Computed values

Formula & System & Method & Remark & Effective coordination number of Pb & Largest displacement of Pb from its ideal site [Å] & Largest displacement of O from its ideal site [Å] & Largest displacement of F from its ideal site [Å] \\
\hline
anatase-type TiO$_2$ doped with 1 Ti-site Pb and 2 O-site F per 16 formula units & minimum-energy configuration among those examined, no residual stress, sp. gr. P$\bar{4}$m2 & r2SCAN+rVV10 & not checked against measurements & 6 & 0.00 & 0.59 & 0.85 \\